Calculated properties

With ωB97M-V//ωB97X-D3(BJ), we obtain for gaseous AlMe2(CH2tBu) (name: dimethyl(neopentyl)aluminium) a ΔE for cation relaxation from the neutral equilibrium structure of -0.93 eV.